First-principles data

DFT-r2SCAN gives PdIn₄ in No. 125 (remark: doubtful) a density of states within about 0.2 eV of the Fermi energy of 0.385 states/eV per atom.
DFT-r2SCAN predicts that La₂Rh₂Pd (100) in No. 71 (6.9 Å film) has a density of states within about 0.2 eV of the Fermi energy of 0.782 states/eV per atom.